{"compound": "Ag₄BrCl₃", "space_group": "No. 221", "method": "PBE", "highest Γ-point phonon frequency of the simulation cell [1/cm]": 150.5, "alloy formation enthalpy from the Fm-3m parent compounds AgCl and AgBr [meV atom⁻¹]": 3.326}